triclinic Ca2AlGaO5 (calcium aluminum gallium oxide) (P1, #1) was studied in HSE06 (remark: doubtful: it includes the strain energy of another functional's geometry), where its energy of mixing from Ca2Ga2O5 and Ca2Al2O5 in the Ima2 structure equals 1.366 meV/atom.
monoclinic Ca4AlGa3O10 (calcium aluminum gallium oxide) (C2, #5) was studied in N12 (remark: doubtful: it includes the strain energy of another functional's geometry), where its energy of mixing from Ca2Ga2O5 and Ca2Al2O5 in the Ima2 structure equals -5.202 meV/atom.